Crystal & Symmetry & System & Method & Remark & Result \\
\hline
α-Sr$_{2}$VO$_{4}$ & I4/mmm, No. 139 & sodium-for-vanadium substitution, substituted fraction x = 1/5 & r²SCAN & - & substitution energy E$_{sub}$ 3.5 eV \\
YWN$_{3}$ & Ama2, No. 40 & (010) facet, 7.2 Å thick film & optPBE-vdW & - & ionisation energy 4.9 eV \\
TiNbGe & I4/mmm, No. 139 & (100) facet, 11.2 Å thick film & GGA-PBEsol & - & DOS within ~0.2 eV of E$_{F}$ 0.938 states/eV per atom \\
NbVB & I4/mmm, No. 139 & (001) facet, 19.5 Å thick film & r²SCAN & - & mean nearest-neighbor separation 2.376 Å; slab thickness between the outermost nuclei 17.56 Å; shortest interatomic contact 2.333 Å \\
Co$_{4}$AgAl$_{5}$ & P4/mmm, No. 123 & (110) facet, 4.0 Å thick film & GGA-PBEsol & - & surface formation energy 2.2 J/m^2 \\
Mg$_{2}$Ni$_{4}$C & I4$_{1}$/amd, No. 141 & - & GGA-PBEsol & - & formation energy per atom -0.2 eV/atom \\
pyrite-type GeN$_{2}$ & - & oxygen-for-nitrogen substitution, substituted fraction x = 1/16 & DFT-LDA & doubtful: it includes the strain energy of another functional's geometry & substitution energy E$_{sub}$ -0.1 eV \\
IrCo4Ag3 & P3m1 & - & GGA-PBEsol & - & incompressibility 188 GPa \\